Calculated properties

formula, symmetry, case, functional, remark, result, lab value
indium monotelluride, -, "(110) slab, about 11 Å thick, with Cd for the outermost In", PBE, -, avg. NN distance rNN 3.009 Å; vertical distance between the top and bottom atoms 8.813 Å; first-neighbor distance from a substitutional site to the film's host atoms 2.948 Å, -
Co2AlSi2, "P-3m1, no. 164", "(0001)-oriented surface, 18.5 Å film", r2SCAN, -, E_vac − EF 5.1 eV, -
Sr2HfTiO6, I4/m, "(100) surface, 8.4 Å film", PBE, doubtful: it includes the strain energy of another functional's geometry, surface formation energy 1.1 J/m2, -
B1 aluminum nitride, -, "(110)-oriented surface, 8.6 Å film", PBE+D3(BJ), -, E_vac − E_VBM 4.5 eV, "AlN (P63mc): ionisation energy 9.5 eV (air-exposed epitaxial film, unchanged after sputter and anneal, synchrotron ARUPS)"
aluminum monoxycarbide, "R3m, no. 160", "(11-20)-oriented surface, 9.7 Å film", r2SCAN, -, E_vac − E_VBM 5.0 eV, -
RuNi, "R-3m, no. 166", "(10-10)-oriented surface, 4.5 Å film", PBE, -, avg. NN distance rNN 2.466 Å; extent of the slab's atomic coordinates along the surface normal 3.500 Å; shortest interatomic contact 2.394 Å, -
CaInAl2As, "P3m1, no. 156", "Si replacing Al (4-fold site), 1 in 12", PBE, -, DOS within ~0.4 eV of EF 0.371 states/eV per atom, -
RuCoNi2, "Cm, no. 8", -, AM05, -, net magnetization 0.5 μB per atom, -
Ni2SbPS6, P31m, -, HSE06, -, highest spin magnetic moment among all atomic sites 1.168 Bohr magnetons, -
ScNbGa2, P4/mmm, "(110) surface, 4.1 Å film", PBEsol, -, surface formation energy 1.4 J/m2, -
MnCoGe2, "C2/m, no. 12", "(100)-oriented surface, 5.5 Å film", PBEsol, -, avg. NN distance rNN 2.408 Å; extent of the slab's atomic coordinates along the surface normal 4.493 Å; shortest interatomic contact 2.390 Å, -
arsenic triselenide, "P21/c, no. 14", "2D sheet, 2 layers", MACE-MPA-0+D3(BJ) (machine-learned potential), -, cleavage energy 0.3 J/m2, -
YNbO4, P2/c, "(001) surface, 10.5 Å film", HSE06@PBE, -, computed minimum direct energy gap 5.612 eV, bulk YNbO4 (C2/c): band gap 4.1 eV
AlB2P3, "P3m1, no. 156", "(11-20)-oriented surface, 3.4 Å film", RPBE, -, E_vac − E_VBM 5.4 eV, -
Al3InP2As2, "Fmm2, no. 42", -, HSE06@PBE, -, computed VBM–CBM gap 1.9 eV, -
MoReS3Se, "Pm, no. 6", "2D sheet, 2 layers", PBE, -, DOS within ~0.2 eV of EF 0.471 states/eV per atom, -